First-principles data

formula & space group & system & method & remark & result \\
\hline
bixbyite In2O3 & Ia-3 & Cu interstitial (Cu_i), in the energetically most favorable arrangement on its migration route & r2SCAN & not checked against measurements & relaxation volume (charge +1, Fermi level at the valence band top) 11.7 Å³; relaxation volume (charge +1, Fermi level at the conduction band bottom) 17.1 Å³ \\
3C-SiC & F-43m & interstitial Mn, in the lowest form on its migration path & r2SCAN & not checked against measurements & relaxation volume (charge +2, Fermi level at the valence band top) 12.3 Å³; relaxation volume (charge +2, Fermi level at the conduction band bottom) 11.4 Å³ \\
Mo3 Si1 & Pm-3n & Cu on the Si site (CuSi) & r2SCAN & - & relaxation volume (216-site supercell) -0.2 Å³; distance from the defect atom to the nearest Mo atom 2.73 Å; Bader charge of the Cu defect atom -0.48 e \\
diamond cubic Si & Fd-3m & Na-Al pair (Na_i–Al_Si), lowest-energy configuration for each charge state & HSE06 & - & relaxation volume (charge 0) 18.8 Å³; slope of the formation energy with tensile biaxial strain in the (001) plane (charge 0) -144 meV/%; slope of the formation energy with tensile strain under uniaxial stress along [110] (charge 0, minimum over orientations) -72 meV/%; slope of the formation energy with tensile strain under uniaxial stress along [110] (charge 0, maximum over orientations) -63 meV/% \\